Simulation summary

When Ca₃Ag₂Sn (space group P4/mmm) (on the lattice of Ca3Ag2Ga) is calculated with r2SCAN, the average nearest-neighbor distance is 3.163 Å and the average distance from the Sn site to its 8 nearest neighbors is 3.258 Å. We ran HSE06 on BaLaPSe (space group R3m) (on the lattice of SrLaPSe) and found that its average nearest-neighbor distance is 3.015 Å and its average distance from the Ba site to its 6 nearest neighbors is 3.191 Å. When Ni₂CuIn₂ (space group P3m1) (on the lattice of Ni2AgIn2) is calculated with PBEsol, the average nearest-neighbor distance is 2.530 Å and the average distance from the Cu site to its 11 nearest neighbors is 2.791 Å. When InAl₂P₂Bi (space group Imm2) (on the lattice of InAl2P2Sb) is calculated with HSE06, the average nearest-neighbor distance is 2.466 Å and the average distance from the Bi site to its 4 nearest neighbors is 2.716 Å.